| Compound | Symmetry | Method | Remark | Energy of mixing from RuO2 and WO2 in the P42/mnm structure [meV/atom] |
|---|---|---|---|---|
| Ru₃WO₈ | No. 71 | LDA | doubtful: the cell and its end members may not have kept one structure | -39.01 |